| crystal | symmetry | system | method | result |
|---|---|---|---|---|
| YNiC2 | Amm2 | Pt substituting for Ni, 1 in 8 | r2SCAN | lattice constant a 3.609 Å; lattice constant b 4.516 Å; lattice constant c 6.062 Å; mean distance from the doped site to its 4 nearest neighbours 2.072 Å; change in volume per atom 1.916 % |
| CoCuSi2 | Pmn21 | - | PBEsol | density of states within about 0.2 eV of the Fermi level 0.391 states/eV per atom |